Simulation summary

Task: estimate the DFT-r2SCAN result for Hf4As8O27 in P1.
Answer: shear modulus 30 GPa and Young's modulus 63 GPa

Task: estimate the DFT-r2SCAN result for TiVCo2SnBi in P-4m2.
Answer: shear modulus 62 GPa and Young's modulus 163 GPa